Computed values

Within r2SCAN, rhombohedral IrNiSrZn (R3m, No. 160) is found to have a formation enthalpy of -0.27 eV per atom.

Within r2SCAN+D3(BJ), cubic AlAu2Zr3 (Fd-3m, No. 227) is found to have a formation enthalpy of -0.53 eV per atom.

Within r2SCAN, triclinic Au13Cu2 (P-1, No. 2) is found to have a formation enthalpy of -0.01 eV per atom.

hexagonal Ba4CuPdZn2 (P-6m2, No. 187) was studied in r2SCAN, where its formation enthalpy equals -0.29 eV per atom.